crystal, space group, system, method, remark, result
ordered Hf0.5Zr0.25Ti0.25N, P2/m, biaxially strained by -2% in the (100) plane, DFT (PBEsol), -, DOS near E_F (about ±0.2 eV) 0.341 states/eV per atom; average in-plane stress (tensile positive) -10.48 GPa
MnFePdNi5, Amm2, -, AM05, -, DOS near E_F (about ±0.2 eV) 0.745 states/eV per atom; spin polarization near E_F -43.27 %; largest single-site spin moment (m_max) 3.293 μB
Er-Ga compound ErGa3, Pm-3m, under 5 GPa, r2SCAN meta-GGA, -, DOS near E_F (about ±0.2 eV) 1.915 states/eV per atom; avg. Fermi velocity v_F 1.638 10⁵ m/s; spin polarization near E_F -83.71 %; largest single-site spin moment (m_max) 2.684 μB
scandium aluminum arsenide ScAlAs2, P4/mmm, -, DFT (PBEsol), doubtful, DOS near E_F (about ±0.2 eV) 0.225 states/eV per atom
In2EuSiGe, I4mm, -, DFT (PBEsol), doubtful, DOS near E_F (about ±0.2 eV) 0.598 states/eV per atom; spin polarization near E_F 28.53 %
Ni2NH, P-4m2, -, DFT (PBEsol), doubtful, DOS near E_F (about ±0.2 eV) 0.237 states/eV per atom
Co3Zr3GeSi2, P-62m, -, DFT (PBE), -, DOS near E_F (about ±0.2 eV) 0.690 states/eV per atom; spin polarization near E_F 10.08 %; largest single-site spin moment (m_max) 0.330 μB
MoSiC2, P-4m2, +3% biaxial strain in the (001) plane, DFT (PBE), -, DOS near E_F (about ±0.2 eV) 0.664 states/eV per atom; avg. Fermi velocity v_F 3.903 10⁵ m/s; average in-plane stress (tensile positive) 7.686 GPa
Mo-Nb compound MoNb, P4/mmm, -, WC, doubtful, DOS near E_F (about ±0.2 eV) 0.667 states/eV per atom; avg. Fermi velocity v_F 7.080 10⁵ m/s
D023 TlPd3, -, biaxially strained by +1.5% in the (110) plane, MS2, doubtful, DOS near E_F (about ±0.2 eV) 0.389 states/eV per atom
MoCoS2Se2, -, "2D sheet, uniaxially strained in-plane by +3%, normal to a shortest lattice vector", DFT (PBE), -, DOS near E_F (about ±0.2 eV) 0.519 states/eV per atom; spin polarization near E_F 61.99 %; largest single-site spin moment (m_max) 0.798 μB; strain energy per atom 5.373 meV per atom; uniaxial stress as force per unit width (positive for tension) 1.926 N/m
Ti-Cu compound TiCu, Amm2, -, DFT-LDA, -, DOS near E_F (about ±0.2 eV) 0.955 states/eV per atom
gold thallium selenide AuTlSe2, I-4m2, biaxially strained by -0.5% in the (001) plane, optB88-vdW, -, DOS near E_F (about ±0.2 eV) 0.804 states/eV per atom; avg. Fermi velocity v_F 3.722 10⁵ m/s; strain energy per atom 0.138 meV per atom; average in-plane stress (tensile positive) -0.091 GPa
TaNb4P5, C2/m, -, DFT (PBE), -, DOS near E_F (about ±0.2 eV) 0.637 states/eV per atom
palladium bismuth aluminum chloride Pd3Bi2AlCl2, I-4m2, -, r2SCAN+rVV10, -, DOS near E_F (about ±0.2 eV) 0.293 states/eV per atom
Al3In, Pm-3m, +0.75% biaxial strain in the (111) plane, DFT (PBE), -, DOS near E_F (about ±0.2 eV) 0.467 states/eV per atom; avg. Fermi velocity v_F 11.97 10⁵ m/s; strain energy per atom 0.699 meV per atom; average in-plane stress (tensile positive) 0.434 GPa
PbZnSSe, P4/mmm, at 4 GPa, DFT (PBEsol), -, DOS near E_F (about ±0.2 eV) 0.211 states/eV per atom; avg. Fermi velocity v_F 7.673 10⁵ m/s
scandium cobalt carbide Sc3CoC4, Immm, -, DFT (PBE), -, DOS near E_F (about ±0.2 eV) 0.386 states/eV per atom
Sc2AgNaTe2Se2, P4/mmm, -, LAK, -, DOS near E_F (about ±0.2 eV) 0.221 states/eV per atom
NiAs-type TiSb, -, uniaxial [0001] strain of +2%, DFT-LDA, -, "DOS near E_F (about ±0.2 eV) 0.942 states/eV per atom; avg. Fermi velocity v_F 2.540 10⁵ m/s; strain energy per atom 2.158 meV per atom; σ (uniaxial, tension positive) 1.333 GPa"
Mn5Pt2Pd3, P2/m, +1.2% biaxial strain in the (010) plane, DFT (PBE), -, DOS near E_F (about ±0.2 eV) 0.414 states/eV per atom; spin polarization near E_F -34.16 %; largest single-site spin moment (m_max) 3.948 μB; strain energy per atom 2.931 meV per atom; average in-plane stress (tensile positive) 2.714 GPa
Ag-Pt-Au compound AgPt3Au2, C2, biaxially strained by -0.8% in the (001) plane, r2SCAN meta-GGA, -, DOS near E_F (about ±0.2 eV) 0.612 states/eV per atom; strain energy per atom 1.703 meV per atom; average in-plane stress (tensile positive) -2.126 GPa
hcp Cd, -, uniaxial [11-20] strain of +2.25%, DFT (PBE), -, "DOS near E_F (about ±0.2 eV) 0.322 states/eV per atom; avg. Fermi velocity v_F 11.39 10⁵ m/s; strain energy per atom 1.229 meV per atom; σ (uniaxial, tension positive) 0.759 GPa"
ordered Hf0.5Zr0.5C, R-3m, -, DFT (PBE), -, DOS near E_F (about ±0.2 eV) 0.148 states/eV per atom
SnPbGeTe4, -, "2D sheet, ε_biax = +0.8% in plane", PW91, -, DOS near E_F (about ±0.2 eV) 0.516 states/eV per atom
ordered Hf0.5Zr0.5N, P-6m2, -, DFT (PBEsol), -, DOS near E_F (about ±0.2 eV) 0.274 states/eV per atom; avg. Fermi velocity v_F 5.869 10⁵ m/s
hafnium niobium sulfide HfNbS4, -, 2D sheet, DFT (PBEsol), -, DOS near E_F (about ±0.2 eV) 0.396 states/eV per atom
Ca-Hg compound Ca3Hg2, P4/mbm, -, DFT (PBE), -, DOS near E_F (about ±0.2 eV) 0.814 states/eV per atom
In-Sn compound InSn3, Fm-3m, "under uniaxial strain of +1.6% in the [111] direction, other dimensions fixed", r2SCAN meta-GGA, -, "DOS near E_F (about ±0.2 eV) 0.572 states/eV per atom; strain energy per atom 1.143 meV per atom; σ (uniaxial, tension positive) 0.681 GPa"
CGeSi4, Imm2, uniaxial [100] strain of +1.5%, GFN1-xTB (tight binding), -, "DOS near E_F (about ±0.2 eV) 0.038 states/eV per atom; strain energy per atom 1.924 meV per atom; σ (uniaxial, tension positive) 2.298 GPa"
AgPd2Sn, F-43m, -, RPBE, -, DOS near E_F (about ±0.2 eV) 0.428 states/eV per atom; avg. Fermi velocity v_F 8.594 10⁵ m/s
lanthanum boride LaB6, Pm-3m, under 2.5 GPa, SCAN, -, DOS near E_F (about ±0.2 eV) 0.119 states/eV per atom